Computed values

[DFT (r2SCAN)] V4InC2Sb (P-6m2, no. 187): E_f = -0.40 eV/atom
[DFT-PBEsol] ordered BiOCl0.5I0.5 (P4mm, no. 99): E_f = -1.24 eV/atom
[AM05] SnGe4O9 (C2, no. 5) (remark: doubtful: it includes the strain energy of another functional's geometry): E_f = -1.44 eV/atom
[PET-OMat-S (machine-learned potential)] GaAl2N2Sb (I-4m2, no. 119): E_f = -0.33 eV/atom
[BEEF-vdW] Zn7S6Se (R3m, no. 160): E_f = -0.85 eV/atom
[revTPSS] HfPdNi2Ge2 (P4mm, no. 99) (remark: doubtful: it includes the strain energy of another functional's geometry): E_f = -0.54 eV/atom
[DFT-PBEsol] AuIn4AlSe8 (P-42m, no. 111): E_f = -0.48 eV/atom
[DFT (r2SCAN)] Cs2HgBr (Cmcm, no. 63): E_f = -1.16 eV/atom